crystal & space group & system & functional & remark & surface formation energy [J/m2] \\
\hline
Ga3AlPSb3 & P3m1 & (11-20) surface, 10.5 Å film & BEEF-vdW & doubtful: it includes the strain energy of another functional's geometry & 0.38 \\
MoGe2 (molybdenum germanide) & P6222, hexagonal & (0001) facet, 11.2 Å film & MS0 & doubtful: it includes the strain energy of another functional's geometry & 1.62 \\
ordered Ta0.875Nb0.125 (100) surface & I4/mmm, tetragonal & 9.3 Å film & DFT-LDA & doubtful: it includes the strain energy of another functional's geometry & 2.82 \\
ordered PbSe0.5Te0.5 (100) surface & Pmmn, orthorhombic & 8.8 Å film & PET-OMat-S (machine-learned potential) & - & 0.21 \\
Zn2InSb2 & P-3m1 & (10-11) surface, 13.4 Å film & r2SCAN meta-GGA & - & 0.33 \\
Nb2In5 intermetallic & P4/mbm, tetragonal & (100) facet, 5.0 Å film & r2SCAN+D3(BJ) & - & 1.40 \\
Ni2Ga2Al intermetallic & P-3m1, trigonal & (11-20) facet, 4.0 Å film & HISS+SOC & doubtful: it includes the strain energy of another functional's geometry & 1.69 \\
Ba4Sr4Ca5 intermetallic & I4/m, tetragonal & (100) facet, 14.8 Å film & AM05 & doubtful: it includes the strain energy of another functional's geometry & 0.58 \\
Be2ZnTe3 (beryllium zinc telluride) & Cc, monoclinic & (010) facet, 18.3 Å film & r2SCAN+rVV10 & - & 0.53 \\
Fe2Al3 intermetallic & I4/mmm, tetragonal & (001) facet, 14.2 Å film & r2SCAN meta-GGA & - & 1.25 \\
Tl2ZrBr6 (thallium zirconium bromide) & C2/m, monoclinic & (001) facet, 12.2 Å film & PET-OMat-S (machine-learned potential) & - & 0.03 \\
AlTiSiN (11-20) surface & P63mc, hexagonal & 7.1 Å film & DFT-LDA & doubtful: it includes the strain energy of another functional's geometry & 1.16 \\